DFT results

r²SCAN gives the (100) surface of SnPd₃Sc [Cmcm] a WF of 4.3 eV.
r²SCAN predicts that the (011̄5) surface of Ir₃Th [R3̄m] has a WF of 4.0 eV.
r²SCAN gives the (210) surface of ZnCo₂Zr₂ [P4/mbm] a WF of 3.5 eV.
GGA-PBEsol predicts that the (013) surface of NiCo₂Ge₂ [Pmma] (non-spin-polarized) has a WF of 4.9 eV.
r²SCAN gives the (150) surface of Ga₃Cu₂Hf₂ [Cmcm] a WF of 4.4 eV.
r²SCAN gives the (101̄0) surface of alpha2-AlTi₃ a WF of 3.5 eV.
r²SCAN predicts that the (105) surface of AcSi₂ [I4₁/amd] has a WF of 3.4 eV.
r²SCAN predicts that the (331) surface of Sc2PdAl [Fm-3m] has a WF of 3.6 eV.
r2SCAN+rVV10 gives the (101̄4) surface of Lu₂GeTe [R3̄m] a WF of 4.0 eV.
r²SCAN predicts that the (101̄7) surface of Sc₅C [R3̄m] has a WF of 3.1 eV.
r²SCAN gives the (130) surface of V₃AsN [Cmcm] a WF of 4.1 eV.
r²SCAN gives the (221) surface of InNb₆Ta [Pm3̄] a WF of 3.8 eV.
RPBE predicts that the (131) surface of Zn₅Pd₄La₂ [Fmmm] has a WF of 3.4 eV.
r²SCAN gives the (310) surface of Ni₄Nb [I4/m] (non-spin-polarized) a WF of 4.6 eV.
r²SCAN predicts that the (011̄2) surface of Rh₃Lu₂Ge [R3̄m] has a WF of 3.9 eV.
r²SCAN predicts that the (101̄1) surface of RuScP [P6̄2m] has a WF of 3.2 eV.
RPBE gives the (11-23) surface of Pd6S [P-31c] a WF of 4.8 eV.
r²SCAN gives the (101̄0) surface of Ni₂Fe₇ [P3̄m1] a WF of 4.3 eV.
r²SCAN gives the (100) surface of Cd₂Ti₄N [Fd3̄m] a WF of 3.7 eV.
r²SCAN gives the (111) surface of ScSi₃ [Cmcm] a WF of 4.0 eV.
r²SCAN predicts that the (011) surface of CuPSe [Pnma] has a WF of 5.3 eV.
r²SCAN gives the (213) surface of Y3PtAg2 [P4/mmm] a WF of 3.2 eV.
r2SCAN+rVV10 gives the (011) surface of OsGd₂ [Pnma] a WF of 2.8 eV.
r2SCAN+D4 predicts that the (0001) surface of Pr₃P₂ [R3̄m] has a WF of 3.3 eV.
r²SCAN predicts that the (101̄2) surface of Zr₅Sb₃P [P6₃/mcm] has a WF of 3.6 eV.
r²SCAN predicts that the (102) surface of Mg2ZrSn [P4/nmm] has a WF of 3.6 eV.
RPBE gives the (023) surface of Pd5Ge [C2/m] a WF of 4.8 eV.
r2SCAN+rVV10 predicts that the (210) surface of TaBaO₃ [Pm3̄m] has a WF of 2.2 eV.
r²SCAN gives the (202̄1) surface of Zr₃N [P6₃22] a WF of 3.0 eV.
r²SCAN gives the (010) surface of Ti3ZnN [Cmcm] a WF of 4.0 eV.
r²SCAN gives the (321) surface of V-phase Ni₄Nb₄Si₇ (non-spin-polarized) a WF of 4.4 eV.
r²SCAN gives the (102) surface of Ti3Nb2Mo [P21/m] a WF of 3.4 eV.